tetragonal CoRuScP2 (space group I-4m2, tetragonal), (100) surface plane, 7.6 Å thick by r²SCAN+rVV10 → density of states within about 0.2 eV of the Fermi energy 0.585 states/eV per atom
orthorhombic SnAuBa (space group Imm2, orthorhombic) by OFR2 → density of states within about 0.2 eV of the Fermi energy 0.348 states/eV per atom
Zr2CoSi2 (space group C2/m) by vdW-DF3-opt2 → density of states within about 0.2 eV of the Fermi energy 0.718 states/eV per atom
Cu2SrAs2, (100)-oriented film, ~11 Å thick, indexed on the ordered crystal's axes, outermost Cu replaced by Ag by PBEsol → density of states within about 0.2 eV of the Fermi energy 0.325 states/eV per atom